DFT results

When AgSr4Ba3 [P4/mmm] is calculated with DFT-r2SCAN, the electronic density of states at the Fermi level N(EF) is 0.53 per eV per atom. When Sn2RuZr6 [P-62m] is calculated with DFT-r2SCAN, the absorption cross section per unit volume of a small sphere in water from 400 to 700 nm is 15 μm²/μm³ and the absorption cross section per unit volume of a small sphere in water from 700 to 1350 nm is 5.3 μm²/μm³.